Formula & Space group & Method & Result \\
\hline
LiNi2Ru2CuSi2 & P-4m2 & r²SCAN & density 8.14 g/cm^3; decomposition energy ΔE$_{d}$ (compound minus competing phases) 44 meV/atom; cohesive energy 4.99 eV atom⁻¹; DOS at the Fermi level 0.39 per eV per atom \\
La$_{3}$BiO$_{2}$ & No. 139 & r²SCAN & density 7.60 g/cm^3; decomposition energy ΔE$_{d}$ (compound minus competing phases) 96 meV/atom; cohesive energy 5.71 eV atom⁻¹; DOS at the Fermi level 0.63 per eV per atom \\
Ba2Mg17 & R-3m & r²SCAN & density 2.26 g/cm^3; decomposition energy ΔE$_{d}$ (compound minus competing phases) -7 meV/atom; cohesive energy 1.81 eV atom⁻¹; DOS at the Fermi level 0.51 per eV per atom \\
KBaBiO$_{4}$ & No. 129 & r2SCAN+rVV10 & density 6.22 g/cm^3; decomposition energy ΔE$_{d}$ (compound minus competing phases) 21 meV/atom; cohesive energy 4.32 eV atom⁻¹ \\